| crystal | symmetry | theory | bulk elastic modulus [GPa] |
|---|---|---|---|
| Zn2Hg2MgTe5 | C222, no. 21 | PET-OMat-S (machine-learned potential) | 37 |
| NbWSe4 | Cm | GFN1-xTB (tight binding) | 66 |